Calculated properties

C5Ge3Ti2 [R3m] by GGA-PBEsol (remark: without LO-TO splitting) → highest zone-center phonon 748 cm⁻¹
FeSi2 [P42/mnm] by SevenNet-0 (machine-learned potential) (remark: without LO-TO splitting) → highest zone-center phonon 471 cm⁻¹
Mo3V2 [R-3m] by PET-OMat-S (machine-learned potential) (remark: without LO-TO splitting) → highest zone-center phonon 262 cm⁻¹
Cu3Au-type Ir3Nb, +2% axial strain in the [110] direction by HSE06 (remark: without LO-TO splitting) → highest zone-center phonon 184 cm⁻¹
Cd6SeS3Te2 [C2], +2.4% shear strain between [100] and [010] by GGA-PBEsol (remark: without LO-TO splitting) → highest zone-center phonon 266 cm⁻¹
HgRuZr2 [P4/mmm] by LDA (remark: without LO-TO splitting) → highest zone-center phonon 235 cm⁻¹
Au2Ba4OS7Sr [Cm] by PET-MAD-S 1.6 (machine-learned potential) (remark: without LO-TO splitting) → highest zone-center phonon 476 cm⁻¹
silver aluminium sulfide (AgAlS2) [P42/m], at the lattice parameters of AgAlSe2 by MACE-MPA-0 (machine-learned potential) (remark: without LO-TO splitting) → highest zone-center phonon 457 cm⁻¹
As4BeMgSn2 [I-4] by PET-OMAD-S (machine-learned potential) (remark: without LO-TO splitting) → highest zone-center phonon 493 cm⁻¹
BGaInP3 [P63mc], -3% (0001) biaxial strain by GGA-PBEsol (remark: without LO-TO splitting) → highest zone-center phonon 684 cm⁻¹
As2Cu2SrZn [P-3m1] by HSE06 (remark: without LO-TO splitting) → highest zone-center phonon 181 cm⁻¹
VGeO4 [I-4], -2% uniaxial strain along [001] by HSE06 (remark: without LO-TO splitting) → highest zone-center phonon 967 cm⁻¹